Simulation summary

At the hybrid DFT (HSE06) level, tetragonal Zn5TeSe4 in I-4, No. 82 shows a calculated band gap of 2.32 eV.